Calculated properties

1. the aqueous equilibrium [Ti(OH)4(H2O)2] + C4H7NO4 ⇌ [Ti(C4H5NO4)(OH)2(H2O)] + 3 H2O, ligand, in any protonation state: iminodiacetate: r2SCAN-D4/SMD//B3LYP-D4 with no outer waters (remark: not checked against measurements, and ωB97M-V/SMD's mean absolute error on binding constants is 8.1 log units) log Keq at 25 °C 13.5
2. the aqueous cleavage of the Ge-S bond of GeH2(OH)-SGeH3 (a cluster model of GeS2) by HF, 3 further explicit waters, etchant at 1 mol/L, associative path: ωB97M-V/SMD//B3LYP-D4 (remark: this method missed its lab check) Gibbs free energy barrier at 25 °C (largest rise from the reactants or any preceding minimum) 72.0 kJ mol⁻¹, lg(k/s⁻¹) per bond from Eyring theory at 25 °C and c(etchant) = 1 mol/L 0.2, decimal logarithm of the second-order Eyring rate coefficient per bond in dm³ mol⁻¹ s⁻¹ at 25 °C and infinite dilution 0.2
3. amorphous Al2O3 with 7.2 OH per 100 Å² of surface, inhibitor layer of (dimethylamino)dimethyl(3,3,3-trifluoropropyl)silane (bound by SiMe2(C2H4CF3)(NMe2) + H* → SiC5H10F3* + C2H7N), slab cell with a surface area of 1.11 nm²: HSE06-D3(BJ)//r2SCAN+rVV10 (remark: r2SCAN+rVV10 missed its lab check on layers' densities and losses; one patch of a glass that a learned potential made; the slab has a lower form) saturated surface coverage, with filling stopped when sites run out or the energy gain per further molecule is more than 0.5 eV below that of the first 2.7 molecules per nm²
4. gas-phase reaction SiH3Cl + H2O → SiH3(OH) + HCl: transition-state theory on PBE0-D3(BJ) (remark: not checked against measurements; the barrier from the reactants' complex may be much higher) log10 k_eff (s⁻¹) per molecule at 100 Pa co-reactant pressure and 200 °C -5.7, log10 k_eff (s⁻¹) per molecule at 100 Pa co-reactant pressure and 300 °C -4.2, log10 k_eff (s⁻¹) per molecule at 100 Pa co-reactant pressure and 400 °C -3.1
5. Si2Cl6* → SiCl2SiCl3* + Cl* on the Si-terminated C54-TiSi2(111) surface: harmonic transition-state theory on RPBE//rev-vdW-DF2 (remark: the reactant is unbound in this method, so this means little) log10 of the forward rate constant in s⁻¹ at 200 °C 3.1, log10 of the forward rate constant in s⁻¹ at 300 °C 4.7, log10 of the forward rate constant in s⁻¹ at 400 °C 5.9
6. Ru(0001) (clean surface), reaction Hf(NEtMe)4 → Hf(NEtMe)3* + NEtMe* (Hf(NEtMe)4 = tetrakis(ethylmethylamido)hafnium) at a full inhibitor layer of ethanol (bound by EtOH → C2H5O* + ½ H2; 5.7 per nm²), 1.57 nm² surface unit cell, gas-phase pressure of 10 Pa: transition-state theory on rev-vdW-DF2//r2SCAN+rVV10 (remark: not checked against measurements; a product has no bond to the surface, and might desorb; an unconfirmed saddle; includes a rearrangement of the surface; the inhibitors move aside, over an unknown barrier; with estimated vibrations) log₁₀ of the net reaction rate per surface site (s⁻¹) at 150 °C, side reactions ignored -29.5, log₁₀ of the net reaction rate per surface site (s⁻¹) at 250 °C, side reactions ignored -25.2, log₁₀ of the net reaction rate per surface site (s⁻¹) at 350 °C, side reactions ignored -22.2
7. gaseous ZnFI⁺, doublet, cation of: fluoroiodozinc: ωB97X-D3(BJ) distance between Zn and F 1.718 Å, distance between Zn and I 2.516 Å, angle F-Zn-I 180 °
8. amorphous SiO2 with 4.1 OH per 100 Å² of surface, benzenethiol adsorbed, slab cell with a surface area of 1.45 nm²: transition-state theory on rev-vdW-DF2//r2SCAN+rVV10 (remark: not checked against measurements; one patch of a glass that a learned potential made; the slab has a lower form) Arrhenius E_des for intact molecular desorption at 250 °C 0.78 eV, lg(k_des/s⁻¹), molecular desorption, T = 150 °C 8.1, lg(k_des/s⁻¹), molecular desorption, T = 250 °C 9.9, lg(k_des/s⁻¹), molecular desorption, T = 350 °C 11.1, lg(k_des/s⁻¹), molecular desorption, T = 450 °C 11.9
9. P in place of one Si atom 0.6 Å below the Si-terminated hexagonal MoSi2(10-11) surface: r2SCAN+rVV10 on rescaled rev-vdW-DF2 geometries (remark: the same calculation in rev-vdW-DF2 missed its lab check on pure metals) formation energy of substitutional P at the Si site relative to PH3(g) − 3/2 H2(g) and Si(s) -0.57 eV, E_segr from a like site at 4.5 Å depth to this site (negative if exothermic) -0.71 eV
10. atomic Ru adsorbed on Al-terminated RuAl(100) precovered with 5.6 CH3 per nm², 1.07 nm² cell: rev-vdW-DF2 shortest Ru–Al bond length between adsorbate and surface 2.51 Å, minimum Ru(ads)-Ru(surf) bond distance 3.00 Å
11. monoclinic Ga2O3, gallium-site copper, 4i site, CN = 6 (O), mean d = 2.00 Å: r2SCAN with HSE06 band edges (remark: this method missed its lab check on levels) ZPL for capture of a valence-band hole (initial charge state -1) 2.65 eV, Franck–Condon shift for hole capture at charge -1 0.83 eV, average phonon energy ⟨ħω⟩ for hole trapping at a defect of charge -1 56 meV, HR factor S, lower limit (h⁺ capture, charge state -1) 14.7, classical activation energy for non-radiative capture of a hole by the defect with charge -1 1.01 eV, full width at half maximum of the emission band at room temperature for hole capture at charge -1 0.57 eV
12. Pd2Si in P-62m, no. 189, freestanding nanowire (growth direction [0001], diameter 0.79 nm), Pd8Si4 per period, 12 atoms in total: PBEsol + non-self-consistent spin-orbit coupling on rescaled r2SCAN geometries electronic density of states at the Fermi energy, N(EF) 0.463 states/(eV atom)
13. amorphous In-Ga-Zn oxide (In:Ga:Zn = 1:1:2), O atom (bonded to 1 In and 3 Zn; 3.20 Å from the defect) at interstitial H (charge -1; as a hydroxyl; nearest metals Zn at 2.3 Å, Zn at 2.3 Å, Ga at 2.5 Å, Ga at 2.8 Å and In at 3.0 Å): r2SCAN (remark: not checked against measurements; a learned potential made the glass; metals trap two of the electrons, and in HSE06 such forms are almost never as stable as charge +1; without the cell's charged background, about 0.2 eV higher per unit of positive charge; with the core hole its sign may differ) initial-state O 1s core-level binding energy shift relative to the O average in the defect-free film -0.27 eV, O 1s binding energy shift without final-state effects, relative to the same atom in the absence of the defect -0.02 eV
14. one extra H2O molecule (intact or dissociated into two OH groups) in amorphous In-Ga-Zn-O (In:Ga:Zn = 5:1:6): r2SCAN (remark: a learned potential made the glass; not checked against measurements, and a related check on crystals missed) standard deviation over sites beside voids of the energy as two hydroxyls less that as the whole molecule 0.37 eV
15. O6Pb2TiZr in R3m, no. 160, titanium-site molybdenum: HSE06 (remark: less sure for a partly filled d or f shell; the host's gap is unsure) (+/2+) level relative to the valence band maximum 2.13 eV, (+/2+) level's depth below the conduction band minimum 1.80 eV
16. gas-phase bond fission of AlH(OH) yielding Al(OH) + H: ωB97M-V//ωB97X-D3(BJ) (remark: not checked against measurements) D_0 1.30 eV